V_O near the a-HfO<sub>2</sub>/1L-WSe<sub>2</sub> interface, z = 2.0 Å into a-HfO<sub>2</sub> (z = 0 at interface 2), bonding neighbors: 3 Hf
functional: TASK
remark: one site in one model; one charge is only metastable; the defect moves or rebonds away from this site; the same calculation in HSE06 missed its lab check
energy separation from the monolayer WSe<sub>2</sub> VBM up to the (+1/0) transition level: -0.77 eV